First-principles data

With DFT (PBEsol), we obtain for Cu2CdSiTe4 (No. 39) (remark: doubtful: the gap is so narrow that the bands may be inverted) an orientationally averaged effective hole mass (harmonic average) of 0.096 m₀. Calculations on BiP (bismuth phosphide) (No. 62) (at 0.5 GPa) with DFT (PBEsol) yield a cell volume per atom of 24 Å³ per atom. Calculations on Al2B2P3Sb (No. 156) with RPA@r2SCAN yield a ΔEf of -0.1 eV atom⁻¹. With MACE-MPA-0 (machine-learned potential), we obtain for AgCu2MnSe4 (No. 39) a cell volume per atom of 23 Å³ per atom. With r2SCAN meta-GGA, we obtain for a 2D slab of ScAlCl6 (remark: doubtful) an average electron effective mass of 2.19 m₀. With r2SCAN meta-GGA, we obtain for SrTiV2O8 (No. 147) (on the lattice of SrGeV2O8) an average electron effective mass of 1.50 m₀. With rMS-RPBEl, we obtain for Cd2Al3 (No. 164) a mean density of states in a window of roughly ±0.2 eV centred on EF of 0.376 states/eV per atom. Calculations on PbSn2Se3 (Immm) with PET-OMat-S (machine-learned potential) yield a ΔEf of -0.5 eV atom⁻¹. With SG4, we obtain for RuB2 (ruthenium diboride) (No. 59) a mean density of states in a window of roughly ±0.2 eV centred on EF of 0.220 states/eV per atom. Calculations on SnBr2I2 (No. 15) (at 1.5 GPa) with r2SCAN+D3(BJ) yield a cell volume per atom of 36 Å³ per atom. Calculations on BePbN2 (No. 122) (on the lattice of BeGeN2) with HSE06 hybrid DFT yield a mean nearest-neighbor separation of 1.730 angstrom and a mean bond length between the Pb site and its 4 nearest neighbours of 2.045 angstrom. Calculations on SbSeI (antimony selenoiodide) (No. 62) (+0.75% biaxial strain in the (001) plane) with PET-MAD-S 1.6+D3(BJ) (machine-learned potential) yield a ΔE vs. the undeformed cell of 0.400 meV per atom and a half-trace of the in-plane stress tensor (compression negative) of 0.262 GPa. Calculations on W3NbAl2N2 (No. 156) with DFT (PBEsol) yield a cell volume per atom of 13 Å³ per atom. Calculations on BaLaTi2O6 (P4/mmm) with TASK yield a mean density of states in a window of roughly ±0.2 eV centred on EF of 0.279 states/eV per atom. With vdW-DF-cx, we obtain for AgBiTe2 (R-3m) (started as P-3m1) a ΔEf of -0.1 eV atom⁻¹. Calculations on AlCo3 (No. 221) with DFT (PBEsol) yield an orbital magnetic moment of the most magnetic element of 0.083 μB. With PET-OMat-S (machine-learned potential), we obtain for MnFe2PtNi2 (No. 10) a modulus of rigidity (Hill average) of 71.82 GPa, a modulus of elasticity (Hill average) of 192.2 GPa, a Poisson's ratio (Voigt–Reuss–Hill average) of 0.338, a polycrystalline longitudinal sound velocity of 5.277 km/s, a transverse wave speed cT in a polycrystalline solid of 2.608 km/s and a θD from elastic constants of 375.0 K. Calculations on SO2Cl2 (sulfuryl chloride) (No. 43) (at 1 GPa) with HSE06+D3 yield a computed direct band gap of 5.929 eV. Calculations on Ta4RhSi (I422) with HSE12s yield a mean density of states in a window of roughly ±0.2 eV centred on EF of 0.710 states/eV per atom. With SCAN, we obtain for Cd2Pb3S3Se2 (Imm2) a computed direct band gap of 1.183 eV. Calculations on HfAgSi2 (No. 129) with HSE06 hybrid DFT yield a single-crystal elastic constant C33 of 178.8 GPa, a single-crystal elastic constant C44 of 82.12 GPa, a Poisson's ratio (Voigt–Reuss–Hill average) of 0.254, a polycrystalline longitudinal sound velocity of 5.201 km/s, a transverse wave speed cT in a polycrystalline solid of 2.986 km/s and a θD from elastic constants of 386.5 K. Calculations on ordered In4.5Al1.5O (No. 164) with PET-OMat-S (machine-learned potential) (remark: without LO-TO splitting) yield a highest phonon wavenumber at q = 0 (without LO–TO splitting) of 281 cm⁻¹. Calculations on Ba3Ag2P4 (No. 12) with HISS yield a cell volume per atom of 25 Å³ per atom. With DFT (PBEsol), we obtain for MnIr2Sn4 (No. 166) (on the lattice of MnIr2Al4) a bulk modulus B of 405 GPa.